formula	space group	case	method	remark	substitution energy E_sub [eV]
MgLa2Sn8	Cmmm	Ge substituting for Sn (site 2 of 3), 1 in 24	r2SCAN	doubtful: this method may have relaxed the cell to another structure than the given one	0.24
SrCuGe	P4/nmm	Ni_{Cu}, 1/8 substitution	LDA	doubtful: it includes the strain energy of another functional's geometry	-0.17
NiAl7	Fm-3m	Co_{Ni}, 1/4 substitution	rVV10	-	0.23
Mg4Ir2GeSi	P-6m2	Al_{Ge}, 1/4 substitution	PBEsol	-	0.00
Ta2Nb7	C2/m	W_{Nb} (site 1 of 4), 1/28 substitution	SOGGA11	doubtful: it includes the strain energy of another functional's geometry	-0.10
In4Al2N3P3	Cm	Se_{P} (next to 2 Al and 2 In), 1/9 substitution	HSE06	-	-0.71
V6IrGa	Pm-3	Li_{Ga}, 1/4 substitution	rMS-RPBEl	doubtful: it includes the strain energy of another functional's geometry	2.65
HfNb3V2N6	P3m1	Pb_{Hf}, 1/4 substitution	HSE06	-	7.11
Y3Cu2Ga7	C2/m	Al substituting for Ga (7-fold site), 1 in 21	r2SCAN	-	-0.07
In2GaAl4P7	Imm2	Tl_{In}, 1/4 substitution	HSE06	doubtful: it includes the strain energy of another functional's geometry	1.04
tetragonal spinel MnV2O4	I41/amd	Pb_{V}, 1/8 substitution	r2SCAN	not the ground state; doubtful: the reference from which the result counts may be unsound	4.28
La2MnRh3Sb4	C222	Pd substituting for Rh (5-fold site), 1 in 9	r2SCAN	-	0.14
Zn2HfO4	Imma	Sb_{Zn} (4-fold site), 1/8 substitution	BEEF-vdW	doubtful: it includes the strain energy of another functional's geometry	3.04
Mg2Zn2S3Se	R3m	Cu substituting for Zn (next to 4 S), 1 in 8	PBEsol	-	1.84
Sc4C2SbP	P-6m2	Sn_{Sb}, 1/4 substitution	PBEsol	doubtful	0.19
monoclinic gallium sesquisulfide	-	I_{S} (site 2 of 3), 1/18 substitution	PBEsol	-	1.42
monoclinic digallium triselenide	-	Cd_{Ga} (site 2 of 2), 1/20 substitution	OFR2	doubtful: it includes the strain energy of another functional's geometry	0.83
ZrPdAl5	P4/mmm	Ni_{Pd}, 1/4 substitution	PET-OMat-S (machine-learned potential)	-	0.30
KNaTa2O6	Fm-3m	Sr_{K}, 1/4 substitution	HSE06	doubtful: it includes the strain energy of another functional's geometry	-1.79
V5Al	C2/m	Ti_{V} (site 2 of 3), 1/20 substitution	PET-OMAD-S (machine-learned potential)	-	0.07
Hf4ZnInC2	P-6m2	Ge_{In}, 1/4 substitution	r2SCAN	-	-0.15
CuZnAs	F-43m	Ga_{Zn}, 1/8 substitution	MS-B86bl	doubtful: it includes the strain energy of another functional's geometry	0.05
L12 AuCu3	-	Ir_{Cu}, 1/24 substitution	HSE06	doubtful: it includes the strain energy of another functional's geometry	0.87
Ga7AlP2Sb6	Cm	Sn_{Ga} (site 4 of 7), 1/21 substitution	r2SCAN+D3(BJ)-ATM	doubtful: it includes the strain energy of another functional's geometry	0.83
zinc-blende mercuric selenide	-	Ti_{Hg}, 1/16 substitution	mBEEF	doubtful: it includes the strain energy of another functional's geometry	-1.35
La8As3P3N	R-3m	Se_{P}, 1/6 substitution	LDA	doubtful: it includes the strain energy of another functional's geometry	-1.15
CaYRhPd	F-43m	Ni_{Pd}, 1/8 substitution	r2SCAN	-	1.39
Mg2ZrFeRh4	P4/mmm	Cd substituting for Mg (site 2 of 2), 1 in 8	r2SCAN+rVV10	doubtful: it includes the strain energy of another functional's geometry	0.53
Sc3Ni8In	R3m	Ga_{In}, 1/4 substitution	r2SCAN	-	-0.11
hafnium triselenide (HfSe3)	P21/m	Ge_{Se} (site 1 of 3), 1/24 substitution	r2SCAN+rVV10	-	1.83
MnFe2Pt2Ni	P2/m	Al_{Pt}, 1/16 substitution	PET-OMat-S (machine-learned potential)	-	-0.48
PtGaSi	F-43m	Sb_{Si}, 1/8 substitution	HSE06	-	0.25